First-principles data

Formula & Symmetry & Functional & Result \\
\hline
Sn4SeS5 & C2/m & r2SCAN+rVV10 & nearest neighbours (Sn–S) 2.55 Å; nearest neighbours (Sn–Se) 2.83 Å \\
monoclinic Rh2RbCs3O6 & #12 & r2SCAN+rVV10 & nearest neighbours (Rh–O) 1.76 Å; nearest neighbours (Rb–O) 2.74 Å; nearest neighbours (Cs–O) 2.92 Å \\
tetragonal Ir3Yb5 & #130 & DFT-r2SCAN & nearest neighbours (Yb–Ir) 2.81 Å \\
orthorhombic Ga5CuPtLa & #44 & DFT-r2SCAN & nearest neighbours (Cu–Ga) 2.33 Å; nearest neighbours (Pt–Ga) 2.44 Å; nearest neighbours (La–Cu) 3.22 Å \\
monoclinic CoHf2As & #11 & DFT-r2SCAN & nearest neighbours (Co–As) 2.43 Å; nearest neighbours (Hf–Co) 2.61 Å \\
cubic Cm2RuH6 & #225 & DFT-r2SCAN & nearest neighbours (Ru–H) 1.74 Å; nearest neighbours (Cm–H) 2.57 Å \\
tetragonal AgLi2SbSe4 & #82 & r2SCAN+rVV10 & nearest neighbours (Sb–Se) 2.50 Å; nearest neighbours (Li–Se) 2.51 Å; nearest neighbours (Ag–Se) 2.62 Å \\
monoclinic Ni2BiK3O6 & #12 & r2SCAN+U & nearest neighbours (Bi–O) 2.14 Å; nearest neighbours (Ni–O) 2.14 Å; nearest neighbours (K–O) 2.63 Å \\
rhombohedral AlRu4Zr3 & #166 & DFT-r2SCAN & nearest neighbours (Zr–Ru) 2.67 Å; nearest neighbours (Ru–Al) 2.75 Å \\
triclinic HoPSeS3 & #2 & r2SCAN+rVV10 & nearest neighbours (P–S) 2.06 Å; nearest neighbours (P–Se) 2.15 Å; nearest neighbours (Ho–S) 2.78 Å \\
orthorhombic UY2O6 & #71 & DFT-r2SCAN & nearest neighbours (U–O) 2.15 Å; nearest neighbours (Y–O) 2.33 Å \\
triclinic C4H10N3O5P & #2 & r2SCAN+rVV10 & nearest neighbours (H–O) 0.98 Å; nearest neighbours (H–N) 1.02 Å; nearest neighbours (C–H) 1.08 Å; nearest neighbours (C–N) 1.32 Å; nearest neighbours (P–O) 1.51 Å \\
monoclinic Zn3Cu8Ni & #6 & DFT-r2SCAN & nearest neighbours (Ni–Zn) 2.48 Å; nearest neighbours (Cu–Cu) 2.51 Å; nearest neighbours (Cu–Zn) 2.53 Å \\
tetragonal Ga2AgPd7 & #139 & DFT-r2SCAN & nearest neighbours (Pd–Ga) 2.48 Å; nearest neighbours (Pd–Ag) 2.81 Å; nearest neighbours (Pd–Pd) 2.81 Å \\